When the neutral point defect Vac_Ba in BaAgI3 (C2/m, monoclinic) (periodic cell with 30 atoms) is calculated with r2SCAN0, the calculated widest band gap in the vicinity of the Fermi level is 3.151 eV, the calculated energy gap between occupied and unoccupied states is 0.402 eV, the total spin moment per cell is 0.000 μB and the largest local spin magnetic moment μ_spin is 0.317 μB.
When the neutral point defect Te_Ca in Ca2TeO5 (C2/c, monoclinic) (periodic cell with 32 atoms) is calculated with DFT (r2SCAN), the calculated widest band gap in the vicinity of the Fermi level is 1.598 eV and the calculated energy gap between occupied and unoccupied states is 1.598 eV.
We ran rVV10 on WMo3S4Se4 (Pmm2, orthorhombic) and found that its calculated widest band gap in the vicinity of the Fermi level is 0.742 eV and its calculated energy gap between occupied and unoccupied states is 0.742 eV.
When the point defect O_N (6-fold site) in Mg5ZnN4 (Pmmn, orthorhombic) (1/16 substitution) is calculated with DFT (r2SCAN), the calculated widest band gap in the vicinity of the Fermi level is 1.135 eV and the calculated energy gap between occupied and unoccupied states is 0.000 eV.